Compound, System, Theory, Remark, Result
an extra S atom in amorphous WSi2, "mean over cells, without zero-point energy", DFT (r2SCAN), not checked against measurements; for H in metallic glasses such barriers are mostly above the measured ones; a learned potential made the glass, per-atom permeation barrier with respect to gaseous triplet S2 2.62 eV
clean Cu(110) single-crystal surface, "ordered monolayer of the amine C6H7N (R-NH2 → RNH2*, R = phenyl)", BEEF-vdW on rev-vdW-DF2 geometries, "not checked against measurements; a thicker slab binds a little more weakly; a small difference, which magnifies errors", differential reaction energy per molecule from 3.19 to 3.72 molecules/nm² (negative = favorable) -0.5 eV; differential reaction energy per molecule from 3.72 to 4.46 molecules/nm² (negative = favorable) 0.0 eV